{"formula": "Al cluster with 3 atoms on θ-TaN(0001), the next N sites being fully occupied by NH", "case": "lowest heaped or upright form", "xc": "PBEsol", "remark": "an idealized termination", "d_min(Al-Al) in the cluster [angstrom]": 2.65, "distance to the nearest surface N atom [angstrom]": 1.92, "Bader charge transfer from the cluster to the support (positive when the cluster loses electrons) [e]": 2.80, "Hirshfeld net spin population N↑ − N↓ of the cluster [Bohr magnetons]": 0.0, "adhesion energy relative to the free cluster frozen in its supported geometry (positive = bound) [eV]": 5.73}
{"formula": "aluminum cluster (n = 3) on a graphene support", "case": "lowest heaped or upright form", "xc": "r2SCAN+rVV10", "d_min(Al-Al) in the cluster [angstrom]": 2.50, "distance to the nearest surface C atom [angstrom]": 3.34, "Bader charge transfer from the cluster to the support (positive when the cluster loses electrons) [e]": 0.07, "Hirshfeld net spin population N↑ − N↓ of the cluster [Bohr magnetons]": 0.8, "adhesion energy relative to the free cluster frozen in its supported geometry (positive = bound) [eV]": 0.37}
{"formula": "Mo(110)-supported Al6 cluster", "case": "lowest flat-lying form", "xc": "r2SCAN+rVV10", "d_min(Al-Al) in the cluster [angstrom]": 2.68, "distance to the nearest surface Mo atom [angstrom]": 2.61, "Bader charge transfer from the cluster to the support (positive when the cluster loses electrons) [e]": 2.34, "Hirshfeld net spin population N↑ − N↓ of the cluster [Bohr magnetons]": 0.0, "adhesion energy relative to the free cluster frozen in its supported geometry (positive = bound) [eV]": 16.34}
{"formula": "Ag(111)-supported Al3 cluster", "case": "lowest flat-lying form", "xc": "r2SCAN+rVV10", "d_min(Al-Al) in the cluster [angstrom]": 2.70, "distance to the nearest surface Ag atom [angstrom]": 2.62, "Bader charge transfer from the cluster to the support (positive when the cluster loses electrons) [e]": 1.78, "Hirshfeld net spin population N↑ − N↓ of the cluster [Bohr magnetons]": 0.0, "adhesion energy relative to the free cluster frozen in its supported geometry (positive = bound) [eV]": 5.40}
{"formula": "a 2-atom Al cluster on Ta(110)", "case": "lowest flat-lying form", "xc": "r2SCAN+rVV10", "d_min(Al-Al) in the cluster [angstrom]": 2.68, "distance to the nearest surface Ta atom [angstrom]": 2.63, "Bader charge transfer from the cluster to the support (positive when the cluster loses electrons) [e]": 0.23, "Hirshfeld net spin population N↑ − N↓ of the cluster [Bohr magnetons]": 0.0, "adhesion energy relative to the free cluster frozen in its supported geometry (positive = bound) [eV]": 6.65}
{"formula": "Al_3 cluster on the clean GaAs(110) surface", "case": "lowest heaped or upright form", "xc": "r2SCAN+rVV10", "remark": "may include a change of the surface itself; an atom lies within the surface", "d_min(Al-Al) in the cluster [angstrom]": 2.56, "distance to the nearest surface As atom [angstrom]": 2.43, "Hirshfeld net spin population N↑ − N↓ of the cluster [Bohr magnetons]": 0.4, "adhesion energy relative to the free cluster frozen in its supported geometry (positive = bound) [eV]": 3.43}
{"formula": "Al_2 cluster on hydroxylated α-Al2O3(0001) with 15.3 bridging OH groups per nm²", "case": "lowest flat-lying form", "xc": "r2SCAN+rVV10", "d_min(Al-Al) in the cluster [angstrom]": 2.70, "distance to the nearest surface O atom [angstrom]": 2.07, "Bader charge transfer from the cluster to the support (positive when the cluster loses electrons) [e]": 0.34, "Hirshfeld net spin population N↑ − N↓ of the cluster [Bohr magnetons]": 1.5, "adhesion energy relative to the free cluster frozen in its supported geometry (positive = bound) [eV]": 1.54}
{"formula": "5-atom Al cluster on the bare m-HfO2(-111) surface", "case": "lowest flat-lying form", "xc": "r2SCAN+rVV10", "remark": "the flat form isn't level", "d_min(Al-Al) in the cluster [angstrom]": 2.50, "distance to the nearest surface O atom [angstrom]": 1.79, "Bader charge transfer from the cluster to the support (positive when the cluster loses electrons) [e]": 1.28, "Hirshfeld net spin population N↑ − N↓ of the cluster [Bohr magnetons]": 0.5, "adhesion energy relative to the free cluster frozen in its supported geometry (positive = bound) [eV]": 5.45}
{"formula": "a 5-atom Al cluster on Ru(0001)", "case": "lowest heaped or upright form", "xc": "r2SCAN+rVV10", "d_min(Al-Al) in the cluster [angstrom]": 2.53, "distance to the nearest surface Ru atom [angstrom]": 2.40, "Hirshfeld net spin population N↑ − N↓ of the cluster [Bohr magnetons]": 0.0, "adhesion energy relative to the free cluster frozen in its supported geometry (positive = bound) [eV]": 13.68}
{"formula": "Al4/Al(111)", "case": "lowest heaped or upright form", "xc": "r2SCAN+rVV10", "d_min(Al-Al) in the cluster [angstrom]": 2.62, "distance to the nearest surface Al atom [angstrom]": 2.64, "Hirshfeld net spin population N↑ − N↓ of the cluster [Bohr magnetons]": 0.0, "adhesion energy relative to the free cluster frozen in its supported geometry (positive = bound) [eV]": 6.44}